Task: estimate the r2SCAN meta-GGA result for an interstitial iron atom in beta-Si₃N₄ (net magnetization 2 μB (q = 0), 3 μB (q = -1), metastable geometry for q = -1).
Answer: mass-weighted displacement ΔQ between charge states 0 and -1 4.48 amu^½ Å and maximum displacement of any atom between the q = 0 and q = -1 geometries 0.51 Å

Task: estimate the rev-vdW-DF2 result for PH3 adsorbed on Ni/Si-terminated NiSi(111).
Answer: ΔE_ZPE,ads 0.1 eV, Bader net charge Q_ads 0.15 e, ΔWF on adsorption, 1.16 nm² per adsorbate -0.60 eV and largest harmonic frequency of the adsorbed species 2326 1/cm

Q: What does optB86b-vdW on r2SCAN geometries give for tungsten at the scandium position in Al₃Sc (Pm3̄m) (remark: not checked against measurements)?
A: The heat of solution of tungsten (references: bulk W and bulk Sc) is 2.36 eV.

Q: What does HSE06-D3(BJ)//r2SCAN+rVV10 give for the ligand transfer F* + AlCl(CH3)2 → Cl* + AlF(CH3)2, which hands Cl to a top Hf atom (originally bonded to 5 F and 3 O; already with 1 Cl in place of as many F) on fluorinated m-HfO₂(1̄11) with 18.3 F/nm² (1.31 nm² supercell) (remark: not checked against measurements; the starting surface has a lower form; the surface is metastable, as it has a lower form)?
A: The initial-state adsorption energy E_ads (negative values indicate binding) is -1.53 eV and the energy of reaction from the isolated reactants to the adsorbed products, without desorption is -0.91 eV.

Q: What does HSE06-D3(BJ)//r2SCAN+rVV10 give for the reaction Co(PEt3)* + PEt3(g) → Co(PEt3)2* at a top Co atom (originally bonded to 5 Cl) on CoCl₂ (101̄4) surface (1.49 nm² supercell) (remark: not checked against measurements; another spin state is close in energy; crowded by its periodic images)?
A: The reaction energy of the ligand uptake step is -0.60 eV.

Task: estimate the scalar-relativistic LDA result for a pair of neutral Kr and Cd atoms in vacuum (state: lowest found, energy reference: free atoms) (remark: not checked against measurements).
Answer: potential energy of interaction with the atoms 0.3 Å apart 10322.0 eV, potential energy of interaction with the atoms 0.35 Å apart 7000.7 eV, potential energy of interaction with the atoms 0.4 Å apart 4963.8 eV, potential energy of interaction with the atoms 0.45 Å apart 3494.2 eV, potential energy of interaction with the atoms 0.5 Å apart 2518.7 eV and potential energy of interaction with the atoms 0.6 Å apart 1422.0 eV

Task: estimate the optB88-vdW//rev-vdW-DF2 result for Al(CH₃CH(CH₂)CH₃)Cl₂ adsorbed on Al/Ni-terminated NiAl(110) (remark: the same calculation in rev-vdW-DF2 missed its lab check on binding energies).
Answer: harmonic Gibbs free energy of adsorption at 10 Pa and 200 °C -0.48 eV, harmonic Gibbs free energy of adsorption at 10 Pa and 300 °C -0.19 eV and harmonic Gibbs free energy of adsorption at 10 Pa and 400 °C 0.09 eV

Task: estimate the r2SCAN meta-GGA result for an O atom (bonded to 4 In; 2.10 Å from the defect) at an O vacancy (charge +2; the missing O was bonded to 3 In and 1 Zn; nearest metals Zn at 1.9 Å, In at 1.9 Å, In at 2.6 Å, In at 2.9 Å and In at 3.0 Å) in amorphous mixed oxide of indium, gallium and zinc in the atomic proportions 3:1:2 (remark: not checked against measurements; a learned potential made the glass; without the cell's charged background, about 0.2 eV higher per unit of positive charge; with the core hole its sign may differ).
Answer: O 1s binding energy shift without final-state effects, relative to the O average in the defect-free film 0.13 eV and initial-state oxygen 1s core-electron binding energy minus that of the same atom without the defect -0.08 eV

Task: estimate the PBEsol ΔSCF on r2SCAN+rVV10 geometries result for a surface As atom (bonded to 3 Ga, and to Si of the adsorbate; 0.2 Å below the adsorbate-free surface's top heavy atom) beside the adsorbed product of the step SiMe3(NMe2) → SiMe3* + NMe2* on bare GaAs (110) substrate (areal coverage of 0.74 per square nanometer) (remark: its lab check passed, but had no case like this; its calibration, in a metal, may not carry over; the product may have lower forms).
Answer: As 3d5/2 core ionization energy (relative to the vacuum level of the surface with no adsorbate, calibrated using one experimental peak) 45.94 eV

Q: What does LAK + Boltzmann transport give for CsCl-type OsAl(110) with one adsorbed C atom per cell (102 Å² surface cell) (remark: the same calculation in r2SCAN missed its lab check on pure metals; the bare face reconstructs in this cell)?
A: The 1 − p, with p the Fuchs specularity parameter (0 for specular reflection) is 0.630, the dρ/d(1/t) per surface in the thick-film limit, averaged over transport directions is 6.97 μΩ cm nm, the excess resistivity × film thickness per surface, thick-film limit, for current flow along [001] is 3.58 μΩ cm nm, the excess resistivity × film thickness per surface, thick-film limit, for current flow along [11̄0] is 10.37 μΩ cm nm, the diffuse scattering cross section per defect is 7.5 Å² and the Δ(ρd) at 1 defect/nm², relative to the clean surface is 0.83 μΩ cm nm.

Q: What does r2SCAN meta-GGA give for a Ga atom (bonded to 5 O; 3.21 Å from the defect) at interstitial H (charge -1; as a hydroxyl; nearest metals Ga at 2.4 Å, Ga at 2.5 Å, Ga at 2.5 Å, Ga at 2.6 Å and Ga at 2.9 Å) in amorphous Ga₂O₃ (remark: such values missed their lab check; a learned potential made the glass; metals trap two of the electrons, and in HSE06 such forms are almost never as stable as charge +1)?
A: The C_Q(⁷¹Ga) is -7.6 MHz and the η_Q is 0.80.

Q: What does r2SCAN-D4//ωB97X-D3(BJ) give for the dissociative attachment process e + SO₃ → O + SO₂⁻ in the gas phase (remark: not checked against measurements)?
A: The thermodynamic energy threshold E_thr at 0 K is 2.44 eV.